Computed values

Calculations on a Zn atom (bonded to 4 O; 2.64 Å from the defect) at interstitial H (charge -1; as H on metal; nearest metals In at 1.8 Å, In at 1.9 Å, Zn at 2.6 Å, Ga at 2.8 Å and In at 3.4 Å) in InGaZnO4 (amorphous, low density, 5.24 g/cm³) with r2SCAN meta-GGA (remark: such values missed their lab check; a learned potential made the glass; usually not the lowest form at this charge; includes a lasting rearrangement of the glass) yield a QCC C_Q for Zn-67 of 19.3 MHz and an asymmetry parameter of the nuclear quadrupole interaction of 0.77.
Calculations on a Zn atom (bonded to 4 O; 3.37 Å from the defect) at interstitial H (charge -1; as H on metal; nearest metals Zn at 1.8 Å, In at 1.9 Å, Zn at 2.4 Å, In at 3.3 Å and Zn at 3.4 Å) in amorphous indium gallium zinc oxide with an atomic ratio of In:Ga:Zn = 2:1:2 with HSE06 on r2SCAN geometries (remark: such values missed their lab check; a learned potential made the glass; usually not the lowest form at this charge) yield a QCC C_Q for Zn-67 of 17.1 MHz.
With LAK on r2SCAN geometries, we obtain for a Zn atom (bonded to 4 O at 1.87 to 2.13 Å) in amorphous In-Ga-Zn oxide (In:Ga:Zn = 4:2:3) (defect-free, quenched sample 6) (remark: such values missed their lab check; a learned potential made the glass) a QCC C_Q for Zn-67 of 36.2 MHz.
With HSE06 on r2SCAN geometries, we obtain for a Zn atom (bonded to 4 O; 3.56 Å from the defect) at interstitial H (charge -1; as H on metal; nearest metals Zn at 1.6 Å, Zn at 1.8 Å, Zn at 1.8 Å, Zn at 2.5 Å and Zn at 3.3 Å) in amorphous In-Zn oxide (In:Zn = 1:3) (remark: such values missed their lab check; a learned potential made the glass; usually not the lowest form at this charge) a QCC C_Q for Zn-67 of -14.8 MHz.
With r2SCAN with semicore states, we obtain for a Zn atom (bonded to 5 O at 1.98 to 2.30 Å) in amorphous indium gallium zinc oxide with an atomic ratio of In:Ga:Zn = 5:1:3 (pristine structure from quench run 1) (remark: such values missed their lab check; a learned potential made the glass) a QCC C_Q for Zn-67 of 18.3 MHz.
Calculations on a Zn atom (bonded to 4 O at 1.93 to 2.03 Å) in amorphous indium gallium zinc oxide with an atomic ratio of In:Ga:Zn = 1:1:2 (pristine structure from quench run 3) with r2SCAN meta-GGA (remark: such values missed their lab check; a learned potential made the glass; the sign means little, as η is near 1) yield a QCC C_Q for Zn-67 of -15.1 MHz and an asymmetry parameter of the nuclear quadrupole interaction of 0.96.
Calculations on a Zn atom (bonded to 4 O; 2.79 Å from the defect) at interstitial H (charge -1; as H on metal; nearest metals Ga at 1.6 Å, Zn at 2.0 Å, Zn at 2.8 Å, Zn at 2.9 Å and Zn at 3.1 Å) in amorphous Ga-Zn oxide (Ga:Zn = 1:5) with LAK on r2SCAN geometries (remark: such values missed their lab check; a learned potential made the glass; usually not the lowest form at this charge; includes a lasting rearrangement of the glass) yield a QCC C_Q for Zn-67 of -7.7 MHz.
With r2SCAN meta-GGA, we obtain for a Zn atom (bonded to 4 O; 3.00 Å from the defect) at an O vacancy (charge +2; the missing O was bonded to 3 Ga; nearest metals Ga at 2.4 Å, Ga at 2.5 Å, Ga at 2.6 Å, Ga at 2.8 Å and Zn at 3.0 Å) in amorphous Ga-Zn-O with Ga:Zn = 2:1 (remark: such values missed their lab check; a learned potential made the glass; includes a lasting rearrangement of the glass) a QCC C_Q for Zn-67 of -18.5 MHz and an asymmetry parameter of the nuclear quadrupole interaction of 0.30.
With r2SCAN with semicore states, we obtain for a Zn atom (bonded to 4 O at 1.92 to 1.97 Å) in amorphous In-Zn-O with In:Zn = 5:1 (pristine structure from quench run 2) (remark: such values missed their lab check; a learned potential made the glass) a QCC C_Q for Zn-67 of -17.0 MHz.